Calculated properties

According to r2SCAN, BaV4O10 (C2/m) has a density of 4.27 g/cm^3, an energy above the convex hull of competing phases of 23 meV atom⁻¹ and a cohesive energy E_c of 6.02 eV/atom.
According to r2SCAN, a (510)-oriented Zr5O2 surface (C2/c, No. 15) has a WF of 3.7 eV.
According to r2SCAN, a (110)-oriented Li3MgCd2Te3Br3 surface (Pmn21, No. 31) has a surface energy per unit area of 0.2 J/m2.
At the r2SCAN+U level, Zn11Mn6Fe6O32 (R32, No. 155) shows a density of 5.42 g/cm^3 and an energy above the convex hull of competing phases of 17 meV atom⁻¹.